Simulation summary

| Compound | Symmetry | Theory | Result |
|---|---|---|---|
| Np3ScK4Se8 | R-3m | r2SCAN+rVV10 | average Bader volume per K atom 21.4 Å^3; average Bader volume per Sc atom 11.5 Å^3; average Bader volume per Np atom 22.2 Å^3; average Bader volume per Se atom 37.9 Å^3 |
| Zn5AuCu2 | Fmmm | r²SCAN | average Bader volume per Cu atom 12.9 Å^3; average Bader volume per Au atom 20.3 Å^3; average Bader volume per Zn atom 12.6 Å^3 |
| SnInAu14 | P4/mmm | r²SCAN | average Bader volume per Au atom 18.4 Å^3; average Bader volume per In atom 15.3 Å^3; average Bader volume per Sn atom 16.7 Å^3 |
| C13H14N2O3 | P21 | r2SCAN+rVV10 | average Bader volume per C atom 9.5 Å^3; average Bader volume per H atom 6.7 Å^3; average Bader volume per O atom 16.9 Å^3; average Bader volume per N atom 13.6 Å^3 |
| CsCmGeS4 | P212121 | r2SCAN+rVV10 | average Bader volume per Cs atom 38.5 Å^3; mean atomic basin volume of curium from Bader analysis 19.6 Å^3; average Bader volume per Ge atom 12.1 Å^3; average Bader volume per S atom 30.8 Å^3 |
| Cu4Pd7Rh | P-1 | r²SCAN | average Bader volume per Rh atom 14.7 Å^3; average Bader volume per Pd atom 15.1 Å^3; average Bader volume per Cu atom 11.3 Å^3 |
| ZrIn2Na2S6 | C2/m | r²SCAN | average Bader volume per Na atom 9.5 Å^3; average Bader volume per In atom 14.9 Å^3; average Bader volume per Zr atom 12.4 Å^3; average Bader volume per S atom 31.1 Å^3 |
| C15H8BrCl2FO | Pc | r2SCAN+rVV10 | average Bader volume per C atom 10.3 Å^3; average Bader volume per H atom 6.6 Å^3; average Bader volume per O atom 18.5 Å^3; average Bader volume per Br atom 34.0 Å^3; average Bader volume per Cl atom 29.8 Å^3; average Bader volume per F atom 16.4 Å^3 |
| ScTiSnN | P63mc | r²SCAN | average Bader volume per Sc atom 10.6 Å^3; average Bader volume per Ti atom 10.4 Å^3; average Bader volume per Sn atom 27.8 Å^3; average Bader volume per N atom 13.4 Å^3 |
| Mg4Co2In5 | P2/m | r²SCAN | average Bader volume per Mg atom 6.6 Å^3; average Bader volume per Co atom 22.8 Å^3; average Bader volume per In atom 30.1 Å^3 |
| La3Fe4CmO12 | Pm | r2SCAN+U | average Bader volume per La atom 17.4 Å^3; average Bader volume per Fe atom 7.3 Å^3; mean atomic basin volume of curium from Bader analysis 16.6 Å^3; average Bader volume per O atom 12.1 Å^3 |
| In3Pt4Sc | I4/mmm | r²SCAN | average Bader volume per Sc atom 9.9 Å^3; average Bader volume per Pt atom 21.6 Å^3; average Bader volume per In atom 14.9 Å^3 |
| Sn3Pd5La2 | Ibam | r²SCAN | average Bader volume per La atom 22.9 Å^3; average Bader volume per Pd atom 22.0 Å^3; average Bader volume per Sn atom 21.2 Å^3 |
| Rh4YP2 | P42/mnm | r²SCAN | average Bader volume per Y atom 13.9 Å^3; average Bader volume per Rh atom 15.7 Å^3; average Bader volume per P atom 14.2 Å^3 |
| stannite CuZn2InS4 | I-42m | r²SCAN | average Bader volume per Cu atom 14.1 Å^3; average Bader volume per Zn atom 13.3 Å^3; average Bader volume per In atom 18.4 Å^3; average Bader volume per S atom 26.0 Å^3 |
| antifluorite dilithium selenide | - | r²SCAN | average Bader volume per Li atom 3.8 Å^3; average Bader volume per Se atom 46.1 Å^3 |